Computed values

According to DFT-r2SCAN, GaIn5Sb3As3 (#8) has a formation energy of -0.28 eV/atom. According to DFT-r2SCAN, Ni7PtCoFe3 (#47) has a density of states within about 0.4 eV of the Fermi level of 0.545 states/eV per atom, a spin polarisation near the Fermi level of -48.10 %, a shear modulus (Hill average) of 105.8 GPa, a Young's modulus (Hill average) of 272.2 GPa, a largest spin moment on one atom of 3.225 μB and a Poisson's ratio (Hill average) of 0.286.